DFT results

## Sc$_{3}$ZrGe$_{2}$C$_{2}$ [P3m1, no. 156], hafnium replacing zirconium (HfZr), 1 of 4 replaced
PBEsol results
D(E) averaged from about 0.4 eV below to about 0.4 eV above E$_{F}$: 0.300 states/eV per atom

## YFePdSi$_{2}$ [I$\bar{4}$m2, no. 119], neutral missing palladium atom (VPd), 25-atom host supercell
r2SCAN results
D(E) averaged from about 0.4 eV below to about 0.4 eV above E$_{F}$: 0.511 states/eV per atom

## Sc$_{3}$CAs [Cmcm, no. 63]
HISS results
D(E) averaged from about 0.4 eV below to about 0.4 eV above E$_{F}$: 0.436 states/eV per atom

## Ag$_{5}$Cu$_{4}$ [I4mm, no. 107], neutral missing silver atom (VAg) (site 1 of 5), 36-atom host supercell
r2SCAN results
D(E) averaged from about 0.4 eV below to about 0.4 eV above E$_{F}$: 0.278 states/eV per atom

## B2 TiRu [Pm-3m], Cd substituting for Ru, 1 in 16
r2SCAN results
D(E) averaged from about 0.4 eV below to about 0.4 eV above E$_{F}$: 0.334 states/eV per atom

## YCuZnAl$_{2}$ [I4mm, no. 107], neutral missing zinc atom (VZn), 25-atom host supercell
TM results
remark: doubtful: the average over energy may be far from the value at the Fermi level itself, and can even change the other way
D(E) averaged from about 0.4 eV below to about 0.4 eV above E$_{F}$: 0.463 states/eV per atom

## BaCa [R$\bar{3}$m, no. 166], neutral interstitial krypton atom ($\mathrm{Kr_{i}}$), 32-atom host supercell
HSE06 results
D(E) averaged from about 0.4 eV below to about 0.4 eV above E$_{F}$: 1.115 states/eV per atom

## 6R-TaSe2 [R3m]
LDA results
D(E) averaged from about 0.4 eV below to about 0.4 eV above E$_{F}$: 0.562 states/eV per atom

## RhCo$_{3}$ [P6$_{3}$/mmc, no. 194], iron replacing cobalt (FeCo), 1 of 18 replaced
r2SCAN results
D(E) averaged from about 0.4 eV below to about 0.4 eV above E$_{F}$: 0.815 states/eV per atom
spin polarization near the Fermi level: -62.54 %
net spin magnetic moment per cell: 38.77 Bohr magnetons
max. atomic spin moment m$_{s}$: 2.955 Bohr magnetons

## Ca$_{8}$As$_{5}$P [I$\bar{4}$, no. 82], neutral missing calcium atom (VCa) (site 2 of 2), 28-atom host supercell
r2SCAN results
D(E) averaged from about 0.4 eV below to about 0.4 eV above E$_{F}$: 0.180 states/eV per atom

## Pd$_{6}$CdGa [P$\bar{6}$m2, no. 187]
HSE06 results
D(E) averaged from about 0.4 eV below to about 0.4 eV above E$_{F}$: 0.582 states/eV per atom
max. Γ phonon freq. (computed cell): 212.2 cm⁻¹

## BaTeSe [Imm2, no. 44], neutral antisite selenium on the tellurium sublattice (SeTe) (4-fold site), 36-atom host supercell
HSEsol results
D(E) averaged from about 0.4 eV below to about 0.4 eV above E$_{F}$: 0.148 states/eV per atom

## AgZnIn [P3m1], Mg substituting for In, 1 in 9
HISS results
remark: doubtful
D(E) averaged from about 0.4 eV below to about 0.4 eV above E$_{F}$: 0.249 states/eV per atom

## Hf$_{5}$TaC$_{2}$ [P3m1, no. 156], nitrogen replacing carbon (NC) (next to 3 Hf and 3 Ta), N doping level: 5.56%
r2SCAN results
D(E) averaged from about 0.4 eV below to about 0.4 eV above E$_{F}$: 0.705 states/eV per atom

## Y$_{3}$Ag$_{2}$Al$_{7}$ [C2/m, no. 12], lead replacing aluminum (PbAl) (6-fold site), 1 of 21 replaced
HISS results
D(E) averaged from about 0.4 eV below to about 0.4 eV above E$_{F}$: 0.258 states/eV per atom

## SrAl [Cmcm, no. 63], neutral missing aluminum atom (VAl) (4-fold site), 32-atom host supercell
r2SCAN results
D(E) averaged from about 0.4 eV below to about 0.4 eV above E$_{F}$: 0.661 states/eV per atom